Calculated properties

According to r2SCAN meta-GGA, a dilute Al solute in Ru7IrO16 (space group Immm) (remark: it replaces Ru) has a heat of solution at saturation of 0.60 eV and a change of volume of -4.3 Å³ per solute atom.

According to r2SCAN meta-GGA, the (10-10) surface of LiErGe (space group P-62m) (ending in Li over Ge) has a work function of 3.30 eV.

According to r2SCAN meta-GGA, a monoclinic bismuth manganite(001) slab (space group C2/c) (terminated by a half-occupied layer of Mn, with O beneath) has an outer atoms move out from slab middle (Mn) of -0.30 Å.

According to r2SCAN with HSE06 band edges, a Ta-on-Ga antisite defect in wolframite-type gallium tantalate has a unpaired electrons (charge +2) of 0.00, a unpaired electrons (charge +1) of 1 and a unpaired electrons (charge 0) of 2.

According to HSE06 hybrid DFT, a configurationally random alloy of Cu3Sb0.125As0.875S4 (space group I-42m) has a calculated band gap of 0.69 eV.

At the r2SCAN+rVV10 level, the (010) surface of Hg2(H4TeO6)(H6TeO6)·2H2O (space group P-1) (ending in O over H (out of HO), H, O (out of HO), O, H (out of HO), H2Te, O (out of HO) and O and, on the other side, ending in H (out of HO) over O (out of HO), H (out of HO), H, O (out of HO) and O) shows a mean tensile surface stress averaged over directions of 0.4 N/m.

According to r2SCAN+U, the (221) face of chromium(II) oxide (CrO) (space group Cccm) (terminated by a half-occupied layer of Cr, with O beneath) has a moment within spheres of topmost atoms (Cr) of 2.93 μB.

According to r2SCAN with HSE06 band edges, a Zr-on-Bi substitution in bismuth(III) oxide (Bi2O3) (space group P21/c) (at (0.07, 0.13, 0.16), Wyckoff 4e, for the growth condition that minimizes the defect's E_f) has a formation energy with Fermi level at valence band top (charge +1) of -0.92 eV and a formation energy with Fermi level at valence band top (charge -1) of 4.80 eV.

According to r2SCAN meta-GGA, an epsilon-Cu3Sn(010) slab (space group Pmmn) (terminated by a half-occupied layer of CuSn, with 2 Cu beneath) has a surface energy of 1.13 J/m2.

At the r2SCAN+rVV10 with HSE06 band edges level, a vacant Te site in magnesium telluride (MgTe) (space group F-43m) (under the most favorable growth conditions for the defect) (remark: further charges may be stable) shows a formation energy with Fermi level at valence band top (charge +2) of -1.23 eV, a formation energy with Fermi level at valence band top (charge +1) of 0.47 eV, a formation energy with Fermi level at valence band top (charge 0) of 2.00 eV, a formation energy with Fermi level at valence band top (charge -1) of 4.86 eV, a formation energy with Fermi level at valence band top (charge -2) of 8.32 eV and a formation energy with Fermi level at valence band top (charge -3) of 12.39 eV.

At the r2SCAN meta-GGA level, a Sr2Bi2O5(100) slab (space group Pnma) (O-terminated, with Bi beneath, from the bulk band edges) shows an ionization potential of 5.21 eV.

According to r2SCAN+rVV10, CuAsO3 (space group Pmma) has a calculated band gap of 0.00 eV.

According to r2SCAN with HSE06 band edges, Se vacancy in Ca3SeS2 (space group P-3m1) (remark: further charges may be stable) has an emission width at 300 K (electron capture at charge +2) of 0.41 eV.

At the r2SCAN meta-GGA level, a configurationally random alloy of Zn0.255Cd0.745S (space group F-43m) shows a mixing energy of 11.2 meV/atom, an interaction parameter of 0.118 eV per shared site, a density of 4.63 g/cm³ and a volume above Vegard's law of -0.3 %.

According to r2SCAN+rVV10, a tetragonal cesium tin iodide(100) slab (I-terminated, with CsSnI beneath) has an outer atoms move out from slab middle (I) of -0.09 Å.

At the r2SCAN+rVV10 with HSE06 band edges level, O on As's site in Ba13Sn8Si6As22 (space group I-42m) (site 8g at 0.19 0 0.5, in the growth that favours it most) (remark: further charges may be stable) shows a formation energy with Fermi level in mid gap of 1.34 eV.